First-principles data

PET-OMat-S+D3(BJ) (machine-learned potential) gives Y substituting for Sr (site 1 of 2) in Ba7Sr4Ca in P-3m1 (1 in 16) an energy of substitution of 0.81 eV.

DFT (r2SCAN) gives the point defect Li_Pd (next to 4 Hf and 8 Pd) in HfMnPd6 in P4/mmm (1-in-24 replacement) an energy of substitution of 0.31 eV.